Q: What does r2SCAN+rVV10 give for ZnAu2F8 [P21/c, #14]?
A: The B0 is 35 GPa.

Task: estimate the r2SCAN+rVV10 result for Sc3GeTe2 [Immm, #71].
Answer: B0 72 GPa